crystal, space group, functional, width of hyperbolic range [eV], mean interband ε2 from 800 to 2500 nm
Rh4Sn5, Fmmm, r2SCAN, 0.00, 33
V8Rh, I4/mmm, r2SCAN, 0.00, 47
Y3PdZn8, R3m, r2SCAN, 0.00, 47
Ba2Mg6Al3, P-62m, r2SCAN, 0.00, 35
Zn13Al3, Amm2, r2SCAN, 0.00, 64
MgRuRh6, P4/mmm, r2SCAN, 0.00, 91
Ca2PdZn6, P-3m1, r2SCAN, 0.00, 51
Ta5Ru, P4/mmm, r2SCAN, 0.00, 40